vdW-DF-cx run on niobium trisulfide-I in P-1, 2D form, 2 ML finished: computed lowest direct bandgap = 0.704 eV [measured: bulk NbS3 (type II, P21/m): band gap = 0.38 eV (Peierls gap 2Δ of the charge-density-wave state)]
PBEsol+DMFT run on CoRhHfSc in F-43m, Ir(Rh), substitution level 1/8 finished: largest screened d-shell local moment in the paramagnetic phase = 0.515 μ_B, maximum instantaneous local moment of a d shell = 1.494 μ_B